r2SCAN+rVV10 predicts that a shorted metal-ferroelectric-metal structure of Pca2_1 Hf$_{0.5}$Zr$_{0.5}$O$_{2}$(001) with Mo(110) as top and bottom electrodes (8 cation planes, ordered alloy film, bcc Mo strained in-plane to the film, monodomain with abrupt interfaces, P from cubic fluorite, up-polarized (bottom to top), one interstitial H between planes 4 and 5 of cations from the bottom, density one per 79 Å², neutral cell, planes numbered from the interface P points away from) (remark: not checked against measurements) has an average Bader charge of the cations in cation plane 1 of 2.43 e, an average Bader charge of the cations in cation plane 2 of 2.67 e, an average Bader charge of the cations in cation plane 3 of 2.67 e, an average Bader charge of the cations in cation plane 4 of 2.67 e, an average Bader charge of the cations in cation plane 5 of 2.67 e and an average Bader charge of the cations in cation plane 6 of 2.67 e. r2SCAN+rVV10 gives a shorted capacitor of wurtzite Zn0.67Mg0.33O (0001) between Mo(110) electrodes (8 cation planes thick, ordered alloy with zigzag chains of the rarer cation, bcc Mo strained to fit the film, single domain, planes counted from the interface that the polarization points away from) (remark: not checked against measurements; the electrode is strained by up to 5.3%; an interface reacted) an average Bader charge of the cations in cation plane 1 of 1.15 e, an average Bader charge of the cations in cation plane 2 of 1.39 e, an average Bader charge of the cations in cation plane 3 of 1.40 e, an average Bader charge of the cations in cation plane 4 of 1.40 e, an average Bader charge of the cations in cation plane 5 of 1.40 e and an average Bader charge of the cations in cation plane 6 of 1.40 e. r2SCAN+rVV10 gives a shorted metal-ferroelectric-metal structure of Pca2_1 HfO$_{2}$(001) with Mo(110) as top and bottom electrodes (8 cation planes thick, bcc Mo strained to fit the film, abrupt single-domain model, polarization counted from cubic fluorite, with 1 O removed for each outermost cation at its top interface, polarized away from the top interface, planes counted from the interface that the polarization points away from) (remark: not checked against measurements) an average Bader charge of the cations in cation plane 1 of 2.11 e, an average Bader charge of the cations in cation plane 2 of 2.65 e, an average Bader charge of the cations in cation plane 3 of 2.65 e, an average Bader charge of the cations in cation plane 4 of 2.65 e, an average Bader charge of the cations in cation plane 5 of 2.66 e and an average Bader charge of the cations in cation plane 6 of 2.66 e. r2SCAN+rVV10 predicts that a short-circuited TiN(111)/Al$_{0.67}$Sc$_{0.33}$N(0001)/TiN(111) capacitor with a wurtzite film and Ti-terminated electrodes (8 cation planes thick, ordered alloy with zigzag chains of the rarer cation, rock-salt TiN strained to fit the film, abrupt single-domain model, with 1/3 N removed and 1/3 O added for each outermost cation at its top interface, polarized away from the top interface, planes counted from the interface that the polarization points away from) (remark: not checked against measurements; the electrode is strained by up to 5.6%) has an average Bader charge of the cations in cation plane 1 of 2.14 e, an average Bader charge of the cations in cation plane 2 of 2.23 e, an average Bader charge of the cations in cation plane 3 of 2.23 e, an average Bader charge of the cations in cation plane 4 of 2.23 e, an average Bader charge of the cations in cation plane 5 of 2.23 e and an average Bader charge of the cations in cation plane 6 of 2.23 e. r2SCAN+rVV10 predicts that an MFM capacitor at V = 0 (film: Pca21 Hf$_{0.5}$Zr$_{0.5}$O$_{2}$ (001), both electrodes: TaN (111) with Ta termination) (8 cation planes thick, ordered alloy, rock-salt TaN strained to fit the film, abrupt single-domain model, polarization counted from cubic fluorite, with 1/2 O removed and 1/2 F added for each outermost cation at its top interface, polarized toward the top interface, planes counted from the interface that the polarization points away from) (remark: not checked against measurements; an electrode reconstructed) has an average Bader charge of the cations in cation plane 1 of 2.32 e, an average Bader charge of the cations in cation plane 2 of 2.66 e, an average Bader charge of the cations in cation plane 3 of 2.67 e, an average Bader charge of the cations in cation plane 4 of 2.67 e, an average Bader charge of the cations in cation plane 5 of 2.67 e and an average Bader charge of the cations in cation plane 6 of 2.67 e.